Calculated properties

[a learned potential, on a structure that the potential relaxed and DFT didn't] NaSc2O2 in I4/mmm: MLIP-relaxed volume (no DFT relaxation) = 21.15 Å3/atom, MLIP formation energy (MLIP-relaxed structure, no DFT relaxation) = -2.365 eV atom⁻¹, energy relative to competing phases from a machine-learning potential, on a geometry optimized with the potential but not with DFT = 282 meV/atom
[a learned potential, on a structure that the potential relaxed and DFT didn't] Na₂NbVO₆ in No. 146: MLIP-relaxed volume (no DFT relaxation) = 11.94 Å3/atom, MLIP formation energy (MLIP-relaxed structure, no DFT relaxation) = -2.522 eV atom⁻¹, energy relative to competing phases from a machine-learning potential, on a geometry optimized with the potential but not with DFT = 45 meV/atom
[a learned potential, on a structure that the potential relaxed and DFT didn't] Ir₂Sn₂Ge in No. 164: MLIP-relaxed volume (no DFT relaxation) = 18.20 Å3/atom, MLIP formation energy (MLIP-relaxed structure, no DFT relaxation) = -0.142 eV atom⁻¹, energy relative to competing phases from a machine-learning potential, on a geometry optimized with the potential but not with DFT = 193 meV/atom
[a learned potential, on a structure that the potential relaxed and DFT didn't] BeSi₄O₉ in No. 2: MLIP-relaxed volume (no DFT relaxation) = 13.01 Å3/atom, MLIP formation energy (MLIP-relaxed structure, no DFT relaxation) = -3.152 eV atom⁻¹, energy relative to competing phases from a machine-learning potential, on a geometry optimized with the potential but not with DFT = 34 meV/atom
[a learned potential, on a structure that the potential relaxed and DFT didn't] Ni₂₁B₂₀ in No. 12: MLIP-relaxed volume (no DFT relaxation) = 8.21 Å3/atom, MLIP formation energy (MLIP-relaxed structure, no DFT relaxation) = -0.173 eV atom⁻¹, energy relative to competing phases from a machine-learning potential, on a geometry optimized with the potential but not with DFT = 73 meV/atom
[a learned potential, on a structure that the potential relaxed and DFT didn't] Zr₂SiPSeS in No. 25: MLIP-relaxed volume (no DFT relaxation) = 17.29 Å3/atom, MLIP formation energy (MLIP-relaxed structure, no DFT relaxation) = -1.341 eV atom⁻¹, energy relative to competing phases from a machine-learning potential, on a geometry optimized with the potential but not with DFT = 9 meV/atom
[a learned potential, on a structure that the potential relaxed and DFT didn't] Rb2Y2SbTe2 in R-3m: MLIP-relaxed volume (no DFT relaxation) = 39.53 Å3/atom, MLIP formation energy (MLIP-relaxed structure, no DFT relaxation) = -1.297 eV atom⁻¹, energy relative to competing phases from a machine-learning potential, on a geometry optimized with the potential but not with DFT = 61 meV/atom
[a learned potential, on a structure that the potential relaxed and DFT didn't] Ta₆C₃Te in No. 166: MLIP-relaxed volume (no DFT relaxation) = 15.64 Å3/atom, MLIP formation energy (MLIP-relaxed structure, no DFT relaxation) = -0.320 eV atom⁻¹, energy relative to competing phases from a machine-learning potential, on a geometry optimized with the potential but not with DFT = 367 meV/atom
[a learned potential, on a structure that the potential relaxed and DFT didn't] Sc₄HfTiC₅ in No. 8: MLIP-relaxed volume (no DFT relaxation) = 13.60 Å3/atom, MLIP formation energy (MLIP-relaxed structure, no DFT relaxation) = -0.694 eV atom⁻¹, energy relative to competing phases from a machine-learning potential, on a geometry optimized with the potential but not with DFT = 83 meV/atom
[a learned potential, on a structure that the potential relaxed and DFT didn't] Ir2Be2Zn in P4/mbm: MLIP-relaxed volume (no DFT relaxation) = 11.19 Å3/atom, MLIP formation energy (MLIP-relaxed structure, no DFT relaxation) = -0.467 eV atom⁻¹, energy relative to competing phases from a machine-learning potential, on a geometry optimized with the potential but not with DFT = 38 meV/atom
[a learned potential, on a structure that the potential relaxed and DFT didn't] Nd₆ScMg₂₂ in No. 160: MLIP-relaxed volume (no DFT relaxation) = 25.53 Å3/atom, MLIP formation energy (MLIP-relaxed structure, no DFT relaxation) = -0.040 eV atom⁻¹, energy relative to competing phases from a machine-learning potential, on a geometry optimized with the potential but not with DFT = 54 meV/atom
[a learned potential, on a structure that the potential relaxed and DFT didn't] Na₂Mg₂OSe₂ in No. 139: MLIP-relaxed volume (no DFT relaxation) = 17.74 Å3/atom, MLIP formation energy (MLIP-relaxed structure, no DFT relaxation) = -1.821 eV atom⁻¹, energy relative to competing phases from a machine-learning potential, on a geometry optimized with the potential but not with DFT = 56 meV/atom